SevenNet-l3i5+D3(BJ) (machine-learned potential) predicts that monoclinic AlGaInTe3 (Cm, no. 8) has a shear modulus (VRH average) of 9.44 GPa, a Young's modulus E in the Hill approximation of 24.49 GPa, a highest Γ-point phonon frequency of the simulation cell of 346.5 cm^-1, a mixing enthalpy with respect to C2/m Ga2AlTe3 and C2/m In2AlTe3 of 7.773 meV atom⁻¹ and a Poisson's ratio from the Hill-averaged bulk and shear moduli of 0.297.
HSE06 predicts that a neutral In vacancy (site 2 of 5) in monoclinic ordered InAs0.2Sb0.8 (Cm, no. 8) (30-atom supercell) has a computed energy of the lowest unoccupied state relative to the highest occupied state of 0.000 eV.